DFT results

At the PET-OMat-S (machine-learned potential) level, Hf2V2SiGe [I4mm] shows a bulk modulus of 158 GPa.
According to MACE-MPA-0 (machine-learned potential), Fe3Mn2Ni2 [I4mm, #107] (biaxial ε_∥ = -1%, (110) plane) has a volume of 11.1 Å³ per atom.
According to HSE06, MnNRhSr2 [P4/mmm, #123] has a net spin moment of 0.91 Bohr magnetons per atom.
At the HSE06 level, NbMoAl6 [Cmmm] shows a calculated band gap of 0.00 eV.
At the HSE06 level, Na2RbAsF6 [Fm-3m] shows a volume of 19.7 Å³ per atom.
According to r²SCAN, Pt2Cu2Ga [R-3m] has a heat of formation of -0.09 eV per atom.
According to r2SCAN+rVV10, Sc2ZrTiCo4 [P4/mmm] (+1.2% biaxial strain in the (100) plane) (remark: doubtful) has a volume of 15.2 Å³ per atom.
At the PBEsol level, M-GdO4Ta shows a maximum spin magnetic moment on a single atom of 6.784 μ_B.
At the PBEsol level, MnTe4Zn3 [R3m, #160] (ferromagnetic alignment) shows a net spin moment of 0.62 Bohr magnetons per atom.
According to r2SCAN+rVV10, Hf3Se5Te [R3] has a calculated direct gap E_g,dir of 1.335 eV.
At the LDA level, Co4FePd [Pmm2, #25] (remark: without LO-TO splitting) shows a top zone-centre optical mode of 274 cm-1.
At the rVV10 level, C26H18Se2 [P-1] (at 1 GPa) (remark: doubtful: two programs disagree under rVV10) shows a harmonic average of the effective mass of holes over crystal directions of 3.391 m₀.
At the HSE06 level, As4GeSnZn2 [Ama2, #40] (remark: doubtful: it includes the strain energy of another functional's geometry) shows a relative energy E_rel (reference: I-4 ordering) of 42.84 meV per atom.
At the HSE06 level, NaHF2 [R-3m] shows a calculated direct gap E_g,dir of 9.100 eV.
At the rev-vdW-DF2 level, S2Se3 [Cc, #9] shows a volume of 31.5 Å³ per atom.
At the LDA level, Hf2ZrCo3 [P4/mmm] (remark: doubtful; without LO-TO splitting) shows a top zone-centre optical mode of 195 cm-1.